{"compound": "hcp Rh", "method": "DFT (PBE)", "electronic density of states near the Fermi level (within about 0.2 eV) [states/eV per atom]": 1.750, "mean carrier speed at the Fermi energy [10⁵ m/s]": 3.874}
{"compound": "cubic TiCo2Bi", "space_group": "Fm-3m, no. 225", "method": "PET-OMat-S (machine-learned potential)", "frequency of the lowest Γ-point optical mode (negative values denote imaginary frequencies) [cm^-1]": 92.96}
{"compound": "triclinic HfTiBr5Cl3", "space_group": "P1, no. 1", "system": "+1.5% isotropic strain within the (001) plane", "method": "PET-OMAD-S+D3(BJ) (machine-learned potential)", "strain-induced change in total energy [meV/atom]": 1.245, "avg. in-plane stress (+ = tension) [GPa]": 0.478}
{"compound": "wurtzite MgTe", "system": "under biaxial strain of +2% in the (11-20) plane, other dimensions fixed", "expt.": "unstrained MgTe (β, wurtzite, P63mc): band gap = 3.49 eV (direct)", "method": "HSE03", "calculated E_g (direct) [eV]": 2.843}
{"compound": "orthorhombic BaCaHf2O6", "space_group": "Pmm2, no. 25", "method": "DFT (PBE)", "average volume per atom [Å3/atom]": 14.4}
{"compound": "orthorhombic RuRhPtNi", "space_group": "Pmmm, no. 47", "method": "DFT (PBE)", "enthalpy of formation [eV atom⁻¹]": 0.08}
{"compound": "WMoTe4", "space_group": "P-3m1", "system": "-0.8% biaxial strain in the (0001) plane", "method": "DFT-LDA", "m_e* [m0]": 0.46}
{"compound": "trigonal W3ReS4Se4", "space_group": "P3m1, no. 156", "method": "PBE+D3(BJ)", "enthalpy of formation [eV atom⁻¹]": -0.61}
{"compound": "β-GaSe", "system": "+0.8% isotropic strain within the (0001) plane", "expt.": "unstrained GaSe (hexagonal, P63/mmc): density = 5.03 g/cm³; unstrained GaSe (β, P63/mmc): a = 3.75 Å", "method": "PBE+D3(BJ)", "a-axis lattice constant [angstrom]": 3.797, "cell length c [angstrom]": 15.83, "theoretical density [g/cm³]": 4.997, "average nearest-neighbor distance ⟨d_NN⟩ [angstrom]": 2.463, "min. Ga–1NN distance [angstrom]": 2.444, "longest center-to-vertex distance in the Ga coordination polyhedron [angstrom]": 2.483}
{"compound": "tetragonal Mg2HfZrO6", "space_group": "P4/mmm, no. 123", "method": "DFT (PBEsol)", "enthalpy of formation [eV atom⁻¹]": -2.63}
{"compound": "ZrVMn", "space_group": "Imma", "method": "rSCAN", "electronic density of states near the Fermi level (within about 0.2 eV) [states/eV per atom]": 0.696}
{"compound": "orthorhombic VTaSe4", "space_group": "Cmmm, no. 65", "system": "uniaxial [001] strain of +1.5%", "method": "DFT (PBE)", "magnetic moment per atom [Bohr magnetons per atom]": 0.29}